According to OFR2, Ba2ZnO2Br2 (C2/m, #12) (at the lattice parameters of Sr2ZnO2Br2) has a calculated Eg (direct) of 4.284 eV.